With DFT (r2SCAN), we obtain for Cs4PbSi3 (P-43n) a clamped-ion permittivity ε∞ computed with the r2SCAN functional of 5.76.

Calculations on SrWSiN4 (Pca21) with DFT (r2SCAN) yield a clamped-ion permittivity ε∞ computed with the r2SCAN functional of 4.72.

With DFT (r2SCAN), we obtain for Ga7AsN6 (R3) a clamped-ion permittivity ε∞ computed with the r2SCAN functional of 6.66.

With DFT (r2SCAN), we obtain for orthorhombic LiGe2Br5 (#44) a clamped-ion permittivity ε∞ computed with the r2SCAN functional of 5.09.

With DFT (r2SCAN), we obtain for Cs2AgAlSb2 (Ibam) a clamped-ion permittivity ε∞ computed with the r2SCAN functional of 8.92.

With DFT (r2SCAN), we obtain for trigonal GaSiAsSe (#164) a clamped-ion permittivity ε∞ computed with the r2SCAN functional of 8.74.

Calculations on orthorhombic BiV3O9 (#20) with DFT (r2SCAN) yield a clamped-ion permittivity ε∞ computed with the r2SCAN functional of 4.41.

Calculations on tetragonal CuZn2AlTe4 (#82) with DFT (r2SCAN) yield a clamped-ion permittivity ε∞ computed with the r2SCAN functional of 8.20.